r²SCAN predicts that NaCsH₂I₄ (I422) has a ρ_calc of 3.673 g/cm3, an average nearest-neighbor distance of 2.383 Å, a lattice parameter a of 8.176 Å, a c-axis lattice parameter of 9.003 Å and a Na-site bond length averaged over the 8 nearest neighbours of 3.792 Å.
r²SCAN predicts that Zn₃V (Cmcm) has a ρ_calc of 7.350 g/cm3, an average nearest-neighbor distance of 2.579 Å, a lattice parameter a of 5.421 Å, a cell parameter along the b axis of 9.629 Å, a c-axis lattice parameter of 4.277 Å and a shortest interatomic distance involving Zn of 2.580 Å.